With r2SCAN molecular dynamics, we obtain for a recoiling Mo atom in MoS2 (2H polytype, bonded to 6 S, 150-atom cell at 0 K, at r2SCAN+rVV10's lattice, kicked about 3° off [-1010], 38° from pointing at a bonded neighbour, on a line that passes 1.5 Å from the S atom 1.9 Å ahead, one trajectory after a recoil of 42.8 eV) (remark: may depend on what counts as a vacant site) a final N$_{vac}$(Mo) of 0.00 and a final N$_{vac}$(S) of 0.00.